Calculated properties

Si$_{0.92}$B$_{0.08}$O$_{0.121}$N$_{1.226}$ glass by r2SCAN with HSE06's shift (remark: a learned potential made the glass) -> calculated Tauc gap 4.229 eV, refractive index at 633 nm 1.988
(In$_{2}$O$_{3}$)$_{0.279}$(ZnO)$_{0.529}$(Ga$_{2}$O$_{3}$)$_{0.191}$ glass by r2SCAN+rVV10 (remark: a learned potential made the glass) -> Cahill-Pohl minimum thermal conductivity at 300 K 0.95 W/(m K), Cahill-Pohl minimum thermal conductivity at high temperature 1.1 W/(m K), longitudinal speed of sound 5.14 km/s, transverse speed of sound 2.60 km/s